Computed values

Compound, Space group, System, Method, Unoccupied surface-state position below the conduction band edge [eV], Half the trace of the surface stress tensor (tensile positive) [N/m]
tetragonal Sr2CuInO3S, P4/nmm, "(100)-oriented surface, outermost layer Sr2CuInO3S, subsurface Sr2CuInO3S", r²SCAN, 0.76, 0.6